{"formula": "Ba4O3", "sg": "P-43m", "xc": "LDA", "arithmetic mean of the Voigt and Reuss shear moduli [GPa]": 9.40, "modulus of elasticity (Hill average) [GPa]": 26.03, "C11 [GPa]": 44.87, "C12 [GPa]": 33.66, "C44 [GPa]": 13.29, "Poisson's ratio νH in the Hill approximation": 0.384}
{"formula": "tetragonal BaAgAu2Zn", "sg": "I-4m2", "xc": "MACE-MPA-0 (machine-learned potential)", "arithmetic mean of the Voigt and Reuss shear moduli [GPa]": 12.70, "modulus of elasticity (Hill average) [GPa]": 35.25, "C11 [GPa]": 67.07, "C12 [GPa]": 38.08, "C13 [GPa]": 49.33, "C33 [GPa]": 68.70}